Experimentally, SiO2 (amorphous) has a formation enthalpy of -903.49 kJ/mol (298.15 K). According to PBE, SiO2 (I-4) has a formation energy of -2.68 eV per atom.